FeB-type hafnium monosilicide was studied in DFT-HSE06, where its density of states within about 0.4 eV of the Fermi energy equals 0.205 states/eV per atom, its polycrystalline shear modulus in the Voigt-Reuss-Hill approximation equals 106.0 GPa, its isotropic Young's modulus in the Voigt–Reuss–Hill (VRH) scheme equals 260.4 GPa, its Voigt-Reuss-Hill Poisson ratio ν_VRH equals 0.228, its polycrystalline longitudinal sound velocity equals 5.458 km/s and its speed of sound (shear waves, polycrystal) equals 3.241 km/s.
Ti5Co2 (C2/c, no. 15) (under uniaxial strain of -1% in the [010] direction) was studied in DFT-PBEsol (remark: doubtful: the average over energy may be far from the value at the Fermi level itself, and can even change the other way), where its density of states within about 0.4 eV of the Fermi energy equals 1.074 states/eV per atom.
La2Fe2SiGe3 (P-1) was studied in DFT-r2SCAN, where its density of states within about 0.4 eV of the Fermi energy equals 0.548 states/eV per atom and its energy relative to the Pm ordering equals 68.02 meV/atom.
Y3IrCuNiAl3 (P-62m, no. 189) was studied in DFT-r2SCAN, where its density of states within about 0.4 eV of the Fermi energy equals 0.740 states/eV per atom and its energy relative to the P-6 ordering equals -1.226 meV/atom.
Within DFT (LDA), Ta6Al7 (R-3m, no. 166) (under uniaxial strain of -3% in the [11-20] direction, other dimensions fixed) is found to have a density of states within about 0.4 eV of the Fermi energy of 0.576 states/eV per atom.
Within r2SCAN+SOC, W5MoN6 (P3m1, no. 156) ((0001) biaxial strain, ε_∥ = +2%, ε_⊥ = 0) is found to have a density of states within about 0.4 eV of the Fermi energy of 0.675 states/eV per atom.
Within r2SCAN+SOC, MoMnAs (P-43m) (+0.75% uniaxial strain along [110]) is found to have a density of states within about 0.4 eV of the Fermi energy of 0.400 states/eV per atom.
Ti8NiCd3 (P4/mmm, no. 123) was studied in r2SCAN+rVV10, where its density of states within about 0.4 eV of the Fermi energy equals 0.743 states/eV per atom.
Within optB86b-vdW, Sc5NbRu8In2 (P2/m, no. 10) is found to have a density of states within about 0.4 eV of the Fermi energy of 0.789 states/eV per atom.
ordered NbMoS2.5Se1.5 (P3m1, no. 156) (pressure: 3 GPa) was studied in TASK, where its density of states within about 0.4 eV of the Fermi energy equals 0.446 states/eV per atom.
Within SOGGA, PbCd6S3Se4 (R3m, no. 160) (remark: doubtful) is found to have a density of states within about 0.4 eV of the Fermi energy of 0.203 states/eV per atom.
Ta2MoRu8Ni (P3m1) was studied in DFT-PBEsol, where its density of states within about 0.4 eV of the Fermi energy equals 1.122 states/eV per atom.
WTiSi2C4 (P3m1) (P3m1 order with 40% unlike pairs) was studied in DFT (LDA) (remark: doubtful: the average over energy may be far from the value at the Fermi level itself, and can even change the other way), where its density of states within about 0.4 eV of the Fermi energy equals 0.272 states/eV per atom.
Ni11Si5 (Pm-3m, no. 221) was studied in r2SCAN+rVV10, where its density of states within about 0.4 eV of the Fermi energy equals 0.556 states/eV per atom.
Sn2Cr3S8 (C2/m) was studied in DFT-PBEsol, where its density of states within about 0.4 eV of the Fermi energy equals 0.316 states/eV per atom, its spin polarization around the Fermi energy equals 24.57 % and its largest on-site spin moment equals 2.503 μB.
Within DFT-PBEsol, Au2ZnGa3 (P-4m2) is found to have a density of states within about 0.4 eV of the Fermi energy of 0.336 states/eV per atom.
Within DFT-HSE06, ZrTi2Pd5 (Imm2, no. 44) is found to have a density of states within about 0.4 eV of the Fermi energy of 0.466 states/eV per atom.
VMoNi4 (Pmmn, no. 59) was studied in vdW-DF-cx, where its density of states within about 0.4 eV of the Fermi energy equals 0.781 states/eV per atom.
ScHf3C2Te2 (P3m1, no. 156) was studied in DFT-r2SCAN, where its density of states within about 0.4 eV of the Fermi energy equals 0.305 states/eV per atom.
Within TASK, NbMo2Si3C6 (P3m1, no. 156) is found to have a density of states within about 0.4 eV of the Fermi energy of 0.374 states/eV per atom.
CoNiAg14 (Cmmm) was studied in DFT (LDA), where its density of states within about 0.4 eV of the Fermi energy equals 0.576 states/eV per atom, its spin polarization around the Fermi energy equals -30.63 % and its largest on-site spin moment equals 1.482 μB.
Within rVV10, Co3Pt4Cu5 (P3m1) (on the lattice of Co3Ag4Cu5) is found to have a density of states within about 0.4 eV of the Fermi energy of 0.802 states/eV per atom, a spin polarization around the Fermi energy of -35.55 % and a largest on-site spin moment of 1.843 μB.
CuSnF6 (P-31c) was studied in DFT-PBEsol (remark: doubtful: the average over energy may be far from the value at the Fermi level itself, and can even change the other way), where its density of states within about 0.4 eV of the Fermi energy equals 0.325 states/eV per atom.
Ge6Si5C5 (Cm, no. 8) (pressure: 6 GPa) was studied in DFT-r2SCAN, where its density of states within about 0.4 eV of the Fermi energy equals 0.199 states/eV per atom.